First-principles data

## Pb5SnS4Se2 (P-3m1, no. 164), (10-10) surface, film 7.3 angstroms in thickness
PET-OMat-S (machine-learned potential) results
surface energy: 0.3 J/m²

## K2AgVS4 (Fddd, no. 70), (010) surface, film 12.8 angstroms in thickness
PBEsol results
surface energy: 0.2 J/m²

## Mo5Pt4 (I4/mmm, no. 139), (110) surface, film 11.8 angstroms in thickness
LDA results
remark: doubtful: it includes the strain energy of another functional's geometry
surface energy: 2.8 J/m²

## V4Al3 (I4/mmm, no. 139), (100) surface, film 4.7 angstroms in thickness
HSE06 results
remark: doubtful: it includes the strain energy of another functional's geometry
surface energy: 2.4 J/m²

## WMo6 (I4/mmm, no. 139), (101) surface, film 9.3 angstroms in thickness
HISS results
remark: doubtful: it includes the strain energy of another functional's geometry
surface energy: 4.0 J/m²

## BaCaGe (Pnma, no. 62), (100) surface, film 4.2 angstroms in thickness
HSE06 results
remark: doubtful: it includes the strain energy of another functional's geometry
surface energy: 0.5 J/m²

## SrPdMnGe2 (I-4m2, no. 119), (100) surface, film 6.4 angstroms in thickness
PET-OMat-S (machine-learned potential) results
surface energy: 1.0 J/m²

## TiCrAs (P-62m, no. 189), (10-10) surface, film 17.0 angstroms in thickness
PBEsol results
surface energy: 2.3 J/m²

## ScGe2 (Cmcm), (100) surface, 7.7 Å film
r²SCAN results
surface energy: 1.4 J/m²

## La2Sc4Ge3O2 (I4/mmm, no. 139), (101) surface, film 4.2 angstroms in thickness
r²SCAN results
surface energy: 1.2 J/m²

## BaPdSn (P2_13, no. 198), (001) surface, film 3.5 angstroms in thickness
PBEsol results
surface energy: 0.8 J/m²

## TlCrVI6 (P312), (11-20) surface, 7.1 Å film
PBEsol results
surface energy: 0.2 J/m²